According to r2SCAN with semicore states, an O atom (bonded to 1 In, 1 Ga and 2 Zn at 2.03 to 2.12 Å) in InGaZnO<sub>4</sub> (amorphous) (defect-free, melt-quenched sample 2) (remark: such values missed their lab check; a learned potential made the glass) has a quadrupole coupling C_Q of ¹⁷O of -2.06 MHz.